Simulation summary

DFT-r2SCAN run on Ag1 F6 Na1 Rb2 (Fm-3m) finished: volume per atom = 16.0 Å^3/atom
DFT-r2SCAN run on Au1 Co2 Sc4 (R-3m) finished: volume per atom = 18.3 Å^3/atom
DFT-r2SCAN run on Ag1 Cu1 Ti2 (P4mm) finished: volume per atom = 15.5 Å^3/atom
r²SCAN+rVV10 run on Br8 K4 Na1 Rb3 (R-3m) finished: volume per atom = 35.9 Å^3/atom
DFT-r2SCAN run on Ce1 Na2 S4 U1 (P2/m) finished: volume per atom = 24.5 Å^3/atom
DFT-r2SCAN run on Ga3 Pt4 Sc2 (C2/m) finished: volume per atom = 16.9 Å^3/atom
DFT-r2SCAN run on Cu2 Gd2 O2 Se1 Te1 (P4mm) finished: volume per atom = 17.8 Å^3/atom
DFT-r2SCAN run on Au11 La1 Pt1 (C2/m) finished: volume per atom = 19.1 Å^3/atom